First-principles data

RbTmW2O8 (P-3m1) by the study of doping limits (r²SCAN, against HSE06's band edges) -> p-type pinning energy relative to the VBM 2.26 eV
NASICON-type silver titanium phosphate by r²SCAN -> shear elastic modulus 58 GPa, modulus of elasticity in tension 152 GPa
monoclinic Ni₅Co₅Fe₂ (C2/m) by r²SCAN -> cell volume per atom 10.8 Å3/atom
cubic YRbCs₂F₆ (Fm3̄m) by r²SCAN -> compression modulus 32 GPa
triclinic Ti₈Al₇ScN₁₆(132) slab (P1̄) by r²SCAN -> surface energy σ 1.50 J/m^2
rhombohedral Hf₁₆C₅N₃ (R3̄m) by r²SCAN -> ρ 12.77 g/cm^3, decomposition energy (negative if stable) 53 meV atom⁻¹, E_coh per atom 7.38 eV atom⁻¹, density of states at the Fermi energy 0.46 per eV per atom
rhombohedral Ce₂NBr (R3̄m) by r²SCAN -> largest local moment 0.91 Bohr magnetons, spontaneous magnetization 0.00 T, unsigned degree of spin polarisation at EF 0.00 %, magnetic energy difference ΔE = E_other − EFM (lowest-energy other order) -11 meV per magnetic atom
PrCuAs2 (P4/nmm) by r²SCAN+rVV10 -> cell volume per atom 20.1 Å3/atom
SrMg4Pd2 (P42/mnm) by r²SCAN -> calculated Eg 0.00 eV
calcite-type aluminium orthoborate by r²SCAN -> EST (hole) 0.622 eV, hole polaron level above the VBM 1.91 eV
rhombohedral Ta₁₂SnCa₇O₃₈ (R3) by r²SCANh -> magnetic moment per atom 0.00 μB per atom
arsenopyrite-type RuSbTe by r²SCAN+rVV10 -> cell volume per atom 22.2 Å3/atom
orthorhombic ZnCd₂Te₂S (Cmc2₁) by HSE06 -> calculated smallest valence-to-conduction band separation at the same k-point 1.94 eV
tetragonal ZnMgSi₂P₄ (I4̄) by r²SCAN+rVV10 -> vertical energy gap from the conduction band edge to the next band up 0.75 eV, closest approach in energy of the top valence band to the next lower band around the VBM 0.10 eV, lowest hole effective mass in any crystal direction 0.45 mₑ, maximum eigenvalue of the hole effective-mass tensor 0.59 mₑ, depth of the highest opposite-spin valence state below the valence band maximum 0.00 eV, energy separation to the next band at the valence band maximum 0.17 eV
LaMnO3 (Pnma), (210) surface by r²SCAN -> work function 3.86 eV
rhombohedral Rh₉Y₄Si₅ (R3̄m) by r²SCAN -> ρ 8.06 g/cm^3, decomposition energy (negative if stable) 27 meV atom⁻¹, E_coh per atom 6.01 eV atom⁻¹, density of states at the Fermi energy 0.43 per eV per atom
Sr2Ag2Al (Immm), (100) surface by r²SCAN -> surface energy σ 0.63 J/m^2
triclinic VAgAs₂Se₆ (P1) by r²SCAN+rVV10 -> cell volume per atom 24.5 Å3/atom
alpha-yttrium(0001) slab by the study of adsorption in BEEF-vdW (on RPBE's structures) -> BEEF-vdW ensemble uncertainty in the H adsorption energy 0.13 eV, σ(E_ads) of CO from the BEEF-vdW ensemble 0.36 eV, Bayesian error estimate (BEEF-vdW) for the difference in hydrogen and CO adsorption energies 0.29 eV
Ga2GeSe (I-42d) by HSE06+D3 -> magnetic moment per atom 0.00 μB per atom
Ag3SnTe4 (I-42m), (100) surface by r²SCAN -> surface energy σ 0.27 J/m^2
monoclinic Ta₂Zn₂O₇ (C2/m) by HSE06 -> calculated Eg 5.14 eV
monoclinic Sn₃HgSbP(101̄) slab (P2₁/m) by r²SCAN+rVV10 -> work function 3.99 eV
monoclinic gadolinium molybdate(010) slab by r²SCAN -> ionization potential (IP) 8.01 eV
tetragonal BeZnSe₂ (I4̄2d) by the study of doping limits (r²SCAN, against HSE06's band edges) -> n-type doping limit (E_CBM − EF) 0.86 eV, p-type pinning energy relative to the VBM -0.51 eV, larger of the n-type and p-type doping limits 0.86 eV
CuHf2S4 (Fd-3m) by r²SCAN+rVV10 -> compression modulus 103 GPa
monoclinic Zn₂Si₂AsP₃ (C2) by HSE06 -> calculated smallest valence-to-conduction band separation at the same k-point 1.88 eV
K2Pt(CN)6 (P-31m) by r²SCAN+rVV10 -> E_f 0.00 eV atom⁻¹
CuNb2S4 (P3m1) by r²SCAN+rVV10 -> cell volume per atom 17.8 Å3/atom
triclinic Pb₂B₂O₅ (P1) by r²SCAN -> shear elastic modulus 28 GPa, modulus of elasticity in tension 71 GPa
tetragonal WSi(001) slab (P4/nmm) by RPBE -> DFT (RPBE) adsorption energy for O* -0.11 eV, DFT (RPBE) adsorption energy for C* 1.70 eV, ΔE_C* − ΔE_O* (RPBE) 1.81 eV
CuAl2-type Ta2Ni (I4/mcm) by r²SCAN+rVV10 -> ρ 15.19 g/cm^3, decomposition energy (negative if stable) -58 meV atom⁻¹, E_coh per atom 7.45 eV atom⁻¹, density of states at the Fermi energy 0.84 per eV per atom